Within DFT-r2SCAN, orthorhombic Rb₃CsP₂Br₁₀ in Pmm2 (at 1.5 GPa) (remark: doubtful) is found to have an electron effective mass of 0.56 m0.

orthorhombic C₆H₂Br₂N₂O in P2₁2₁2₁ was studied in TASK, where its electron effective mass equals 5.11 m0.